Calculated properties

Task: estimate the WC result for the (10-10) hcp aluminum surface in P63/mmc, no. 194 (t_film = 9.8 Å).
Answer: density of states within about 0.2 eV of the Fermi level 0.457 states/eV per atom

Q: What does r2SCAN+rVV10 give for a sheet of MoSeTe in Cm (3 layers) (remark: doubtful)?
A: The electron affinity is 3.90 eV.

Task: estimate the PW91 result for L10 PdCu in P4/mmm, no. 123.
Answer: Drude plasma energy (mean over directions) 5.725 eV, Drude plasma energy (in the basal plane) 5.725 eV, Drude plasma energy (along c) 5.725 eV, resistivity times mean free path, ρλ (mean over directions) 10.17 10⁻¹⁶ Ω m², resistivity times mean free path, ρλ (in the basal plane) 10.20 10⁻¹⁶ Ω m² and resistivity times mean free path, ρλ (along c) 10.11 10⁻¹⁶ Ω m²

Task: estimate the GGA-PBE result for InAlSb2 in C2.
Answer: calculated band gap 0.26 eV

As measured, Ag (Fm-3m) has a mean surface energy of 1.14 J/m² (crystal-vapor).
Task: estimate the WC result for the (0001) 4H-silver surface (t_film = 11.7 Å) (remark: doubtful: it includes the strain energy of another functional's geometry).
Answer: surface energy 1.01 J/m2

Task: estimate the GGA-PBE result for a Ge substitutional on Ga (6-fold site) in Ga3Te4 in I41/amd, no. 141 (1/12 substitution).
Answer: lattice constant a 8.404 Å, lattice constant c 11.80 Å, mean distance from the doped site to its 6 nearest neighbours 2.941 Å and change in volume per atom 0.459 %

Q: What does DFT-LDA give for a sheet of Janus SnSSe in P3m1 (3 layers) (remark: doubtful)?
A: The electron affinity is 5.85 eV.

Q: What does GGA-PBEsol give for AlIn2P2Sb in Imm2, no. 44?
A: The bulk modulus is 62 GPa.

Task: estimate the r²SCAN result for VMn7N2 in P4/mmm (remark: doubtful: it includes the strain energy of another functional's geometry).
Answer: formation energy -0.03 eV/atom

Task: estimate the GGA-PBEsol result for the (010) Sr3P4 surface in Fdd2, no. 43 (t_film = 4.3 Å).
Answer: ionization potential 3.29 eV

Q: What does PET-MAD-S 1.6 (machine-learned potential) give for AlTh2 in I4/mcm, no. 140 (remark: without LO-TO splitting)?
A: The highest zone-center phonon is 265 cm-1.

Q: What does SevenNet-l3i5+D3(BJ) (machine-learned potential) give for a neutral Pb vacancy (site 1 of 2) in Pb2HfZrO6 in R3m (30-atom cell, from the pure elements)?
A: The formation energy is 4.47 eV.